formula	symmetry	theory	result
Ba2TaOS3	Immm	r²SCAN	mean Bader atomic volume of barium 25.2 Å^3; mean Bader atomic volume of tantalum 12.1 Å^3; mean Bader atomic volume of oxygen 14.2 Å^3; mean Bader atomic volume of sulfur 28.1 Å^3
Sr<sub>2</sub>Fe(PO<sub>4</sub>)<sub>3</sub>	C2/c	r²SCAN+U	computed hydrostatic deformation potential of the lowest direct gap (dE/d ln V) -4.25 eV; d ln M/d ln V -0.01; bulk modulus of elasticity 61.7 GPa